When the initial uptake of tris(dimethylamino)silane after the inhibitor aniline (100 Pa; a full layer wherever it stays) on W(110) (bare) against a-Si3N4 terminated by NH2 at 4.3 per nm² and NH at 4.3 per nm² (P_prec = 10 Pa) is calculated with transition-state theory on r2SCAN+rVV10 (no better than guessing on published processes) (remark: this method missed its lab check on sticking probabilities; first steps on ideal surfaces, not a film's selectivity; one patch of a glass that a learned potential made; the reference surface relaxed to a lower form; the slab has a lower form; this approach missed its lab check on selectivity; uptake on W(110) is rough), the base-10 logarithm of the uptake rate on W(110) relative to Si3N4 at 150 °C is 9.3, the base-10 logarithm of the uptake rate on W(110) relative to Si3N4 at 250 °C is 7.2 and the base-10 logarithm of the uptake rate on W(110) relative to Si3N4 at 350 °C is 5.9.